CoSi<sub>2</sub>(111) without adsorbates, its outer trilayer consisting of one Co plane between two Si planes, C atom (bonded to O and 2 C, and to Si of the surface) of intact adsorbed hexafluoroacetylacetone (enol), coverage 0.91 per nm² / r²SCAN+rVV10 / bond distance R(C–O): 1.40 Å / minimum C–C bond length: 1.49 Å / length of the longest carbon–carbon bond: 1.52 Å / C–Si bond length to the surface: 1.95 Å / Δz above the uppermost heavy atom of the adsorbate-free surface: 1.8 Å
organosilicate glass (SiCOH) with 25% of its bridges as Si-CH<sub>2</sub>-Si (Si<sub>32</sub>C<sub>16</sub>O<sub>48</sub>H<sub>32</sub> model), one HCl molecule, at one cell's lowest site, centred 3.13 Å from the nearest atom of the undisturbed glass, closest contact H to O 1.82 Å, at rest / r²SCAN+rVV10 (remark: the glass is a bond-switching model) / harmonic vibrational frequency of the guest's highest mode with the glass atoms frozen: 2560 cm-1 / 2nd highest harmonic vibrational wavenumber of the guest in the rigid glass: 570 cm-1 / 3rd highest harmonic normal-mode frequency of the gas species with the glass network fixed: 420 cm-1 / 4th highest harmonic frequency from the guest-only partial Hessian: 100 cm-1 / 5th highest harmonic frequency from the guest-only partial Hessian: 40 cm-1 / 6th highest harmonic frequency from the guest-only partial Hessian: 30 cm-1
amorphous SiO<sub>2</sub> with 4.1 OH/nm², bis(2,4-dimethylpentadienyl)ruthenium adsorbed on a full inhibitor layer of bis(dimethylamino)dimethylsilane (bound by SiMe2(NMe2)2 + H* → SiC4H12N* + C2H7N; 2.1 per nm²), less one molecule per cell,, 1.45 nm² cell / transition-state theory on r²SCAN+rVV10 (remark: not checked against measurements; one patch of a glass that a learned potential made; the reference layer relaxed to a lower form; the slab has a lower form; with estimated vibrations) / activation energy for molecular desorption from the Arrhenius equation at 250 °C: 0.67 eV / log10 of the prefactor of molecular desorption in s⁻¹ at 250 °C: 18.9 / log10 k<sub>des</sub> (k<sub>des</sub> in s⁻¹) for desorption of the intact molecule at 150 °C: 11.0 / log10 k<sub>des</sub> (k<sub>des</sub> in s⁻¹) for desorption of the intact molecule at 250 °C: 12.5
the Σ11 (554)/(-1-18)[1-10] asymmetric tilt grain boundary in bcc Nb / RPBE (remark: not checked against measurements) / work of separation (W<sub>sep</sub>): 3.24 J m-2